First-principles data

formula & symmetry & system & theory & mean atomic volume [Å^3/atom] \\
\hline
Zr$_{5}$C$_{2}$N$_{3}$ & R$\bar{3}$m & -1.2% equibiaxial strain in (0001) & DFT (PBEsol) & 12.0 \\